Computed values

formula & symmetry & system & theory & remark & result \\
\hline
tetragonal ZnSnP$_{2}$(101) deposited on tetragonal CuInS$_{2}$(101), fit 2 & - & - & r2SCAN+rVV10 with dielectric-dependent hybrid r2SCAN band edges & this method missed its lab check & barrier height for holes going from ZnSnP$_{2}$ to CuInS$_{2}$ 0.36 eV \\
LaRuIrGe2 & I-4m2 & 193Ir Mössbauer spectrum & DFT (r2SCAN) & - & QS(Ir) 1.04 mm/s; V$_{zz}$(Ir) 6.78 ×10²¹ V/m²; η$_{Q}$(Ir) 0.00 \\
monoclinic CrRhPt & C2/m, #12 & - & DFT (r2SCAN) & - & V$_{zz}$(Pt) 8.20 ×10²¹ V/m²; η$_{Q}$(Pt) 0.20 \\
rhombohedral Bi$_{6}$AsO$_{12}$ & R-3, #148 & - & DFT (r2SCAN) & - & lowest plasmon energy 0.82 eV; photon-energy span of the clear window above the plasmon 0.00 eV \\
monoclinic Ba$_{3}$P$_{14}$ & P2$_{1}$/c, #14 & - & r2SCAN+SOC & - & intrinsic conductivity per unit relaxation time (σ/τ) at T = 900 K 4e-05 ×10¹⁸ per Ω m s \\
hexagonal Mg$_{6}$AuGa$_{2}$ & P-62m, #189 & 197Au Mössbauer spectrum & DFT (r2SCAN) & - & QS(Au) 1.66 mm/s; V$_{zz}$(Au) 15.7 ×10²¹ V/m²; η$_{Q}$(Au) 0.00 \\
tetragonal Na$_{2}$Li(NH$_{2}$)$_{3}$ & P4$_{2}$/m, #84 & V$_{H}$, Wyck. 8k, x/a = 0.24, y/b = 0.31, z/c = 0.43 & r2SCAN with HSE06 band edges & - & unpaired electron count at charge +3 0.00; unpaired electron count at charge +2 1; unpaired electron count at charge +1 0.00 \\
Y3Mg3PtGe2 & P-62m & - & DFT (r2SCAN) & - & V$_{zz}$(Pt) 15.0 ×10²¹ V/m²; η$_{Q}$(Pt) 0.00 \\
cubic Ca$_{8}$PN$_{4}$ & F-43m, #216 & - & DFT (r2SCAN) & - & per-atom electron population of the occupied P(3p) states 4.9; band center ε_3p − E$_{VBM}$ of occupied P states -1.15 eV; per-atom electron population of the occupied N(2p) states 4.9; band center ε_2p − E$_{VBM}$ of occupied N states -1.18 eV \\
monoclinic Sr$_{4}$MgAg & P2$_{1}$/m, #11 & - & DFT (r2SCAN) & - & plasma frequency ω$_{p}$ 2.31 eV; rms band velocity at the Fermi level 3.24 ×10⁵ m/s; λ × ρ$_{0}$ 32.4 ×10⁻¹⁶ Ω m²; plasma frequency along the direction where it is lowest 2.01 eV; maximum plasma frequency 2.51 eV; resistivity × MFP along the best axis 27.2 ×10⁻¹⁶ Ω m² \\
hexagonal In$_{2}$S$_{3}$ & P6$_{1}$, #169 & - & r2SCAN+rVV10 & - & In root mean square displacement (1D RMSD) at 298 K 0.123 Å; S root mean square displacement (1D RMSD) at 298 K 0.121 Å \\
monoclinic Lu$_{2}$WO$_{6}$ & P2/c, #13 & Cl$_{O}$, 4g site at (0.35, 0.03, 0.07) & r2SCAN with HSE06 band edges & further charges may be stable & (+/0) thermodynamic transition level below the conduction band edge 0.77 eV \\
Cr2(SO4)3 & R-3 & at 600 K & r2SCAN+U & - & phonon frequency below which 50% of the heat is carried 63 cm⁻¹; phonon frequency below which 90% of the heat is carried 268 cm⁻¹ \\
tetragonal IrPd$_{3}$In$_{4}$ & P4/mmm, #123 & - & DFT (r2SCAN) & - & V$_{zz}$(Ir) 1.54 ×10²¹ V/m²; η$_{Q}$(Ir) 0.00; Ir NQCC (absolute value) 30.4 MHz; highest NQR transition frequency for Ir 15.2 MHz \\
tetragonal Li$_{6}$WN$_{4}$ & P4$_{2}$/nmc, #137 & electrons as charge carriers & HSE06+SOC & - & absolute Seebeck coefficient S(T = 900 K) at doping level N = 1e+18 cm⁻³ -800 μV/K; absolute Seebeck coefficient S(T = 900 K) at doping level N = 1e+19 cm⁻³ -602 μV/K; absolute Seebeck coefficient S(T = 900 K) at doping level N = 1e+20 cm⁻³ -404 μV/K; absolute Seebeck coefficient S(T = 900 K) at doping level N = 1e+21 cm⁻³ -211 μV/K \\
tetragonal SrIrPdGaSn & P4/nmm, #129 & 193Ir Mössbauer spectrum & DFT (r2SCAN) & - & QS(Ir) -1.26 mm/s; V$_{zz}$(Ir) -8.18 ×10²¹ V/m²; η$_{Q}$(Ir) 0.00 \\
LaZnSbO & P4/nmm & Sb and Zn on each other's sites, charge: 0 & DFT (r2SCAN) & - & swap energy ΔE$_{swap}$ for two nearby atoms 4.39 eV \\
double perovskite Ca$_{2}$CrMoO$_{6}$ & - & - & r2SCAN+U & - & ΔE$_{hull}$ 4 meV/atom \\
hexagonal Mg$_{2}$Ti$_{3}$O$_{8}$ & P6$_{3}$mc, #186 & O$_{i}$ & r2SCAN with HSE06 band edges & further charges may be stable & (4+/3+) thermodynamic transition level above the valence band edge 1.18 eV; (4+/3+) thermodynamic transition level below the conduction band edge 3.21 eV \\
NaScBr3 & P-1 & - & r2SCAN+rVV10 shifted to the HSE06 gap & - & α at 589 nm (direct transitions only) 8.4 per μm; photovoltaic efficiency limit of a 0.5 μm film from direct optical transitions 31.8 % \\
ferroelectric orthorhombic ZrO$_{2}$ & - & Nb$_{Zr}$ & r2SCAN with HSE06 band edges & - & classical barrier ΔE$_{b}$ for non-radiative hole capture in the 0 charge state 2.76 eV \\
cubic SrTiO$_{3}$ & - & Nb$_{Ti}$, at the chemical potential limit most favorable to the defect & r2SCAN with HSE06 band edges & further charges may be stable; The perfect crystal gains by a distortion that a defect or a carrier set off in another calculation, so it is probably unstable at 0 K, and these numbers are for the undistorted form & formation energy ΔE$_{f}$ with the Fermi level at the center of the bandgap -1.51 eV \\
ZnSn$_{0.625}$Ge$_{0.375}$P$_{2}$ & I-42d, #122 & chemically disordered alloy & hybrid DFT (HSE06) & - & theoretical E$_{g}$ bowing factor 0.73 eV \\
MnPt3Te8 & R-3m & - & r2SCAN+SOC & - & magnetocrystalline anisotropy constant 0.42 MJ/m³; E$_{MCA}$ 0.87 meV per magnetic atom \\
tetragonal Sc$_{5}$CoRu$_{4}$ & P4/mmm, #123 & - & DFT (r2SCAN) & - & mean spins by Hirshfeld partitioning (Co) 1.03 μB \\
trigonal Ni$_{2}$IrZn$_{6}$ & P-3m1, #164 & - & DFT (r2SCAN) & - & V$_{zz}$(Ir) -5.40 ×10²¹ V/m²; η$_{Q}$(Ir) 0.00 \\
ZnInAlO4 & Cmcm & Mg on In's site, in the growth that favours it most & r2SCAN with HSE06 band edges & further charges may be stable & formation energy at the VBM for charge state 0 1.26 eV \\
rhombohedral Sc$_{4}$Rh$_{2}$PtGa & R-3m, #166 & - & DFT (r2SCAN) & - & V$_{zz}$(Pt) -0.55 ×10²¹ V/m²; η$_{Q}$(Pt) 0.00 \\
orthorhombic YCuS$_{2}$ & P2$_{1}$2$_{1}$2$_{1}$, #19 & - & GW (G0W0 from r2SCAN) & - & theoretical E$_{g}$ 2.25 eV \\
hexagonal Ti$_{2}$CoGa$_{3}$ & P6$_{3}$/mmc, #194 & - & r2SCAN+SOC & - & magnetocrystalline anisotropy constant 0.14 MJ/m³; E$_{MCA}$ 0.025 meV per magnetic atom; anisotropy field B$_{a}$ 0.93 T; magnetic hardness parameter κ 1.12; upper limit of the energy product 28 kJ/m³ \\
monoclinic PbTi$_{2}$O$_{6}$ & C2/m, #12 & Cl$_{O}$, chemical potentials from equilibrium with the compound's decomposition products, position 4i, (x, y, z) = (0.35, 0, 0.89) & r2SCAN with HSE06 band edges & further charges may be stable & formation energy ΔE$_{f}$ with the Fermi level at the center of the bandgap 0.85 eV \\
cubic Laves phase YCo$_{2}$ & - & - & DFT (r2SCAN) & without LO-TO splitting & ω$_{max}$(Γ) 248 cm⁻¹ \\